Simulation summary

At the LDA level, a rutile cell of 16 TiO2 formula units with 2 Ti replaced with Al and 1 O atom removed (lowest arrangement found, (100) film at 0% biaxial strain, space group Fmm2, the ideal rutile cell's axes, single domain at 0 K and fixed strain) (remark: the same calculation in r2SCAN+rVV10 missed its lab check; functionals give different space groups; undoped rutile TiO2 comes out much too soft) shows an avg. static dielectric constant κ of 199, a through-thickness static relative permittivity of 80.8, an a-axis static dielectric constant of 81.2, a static relative permittivity along the b axis of 81.3 and a static dielectric tensor component εcc of 436.
According to r²SCAN+rVV10 with PBEsol's Born charges and ε∞, TiO2 (rutile) ((110) film strained 50% of the way to the lattice of RuO2, space group Cmm2, the ideal rutile cell's axes a ≤ b, single domain at 0 K and fixed strain) (remark: this method missed its lab check; functionals disagree on how polar it is; the cell is polar, so this may be a frozen ferroelectric's response; undoped rutile TiO2 comes out much too soft) has an avg. static dielectric constant κ of 376, a through-thickness static relative permittivity of 411, an a-axis static dielectric constant of 312, a static relative permittivity along the b axis of 312 and a static dielectric tensor component εcc of 500.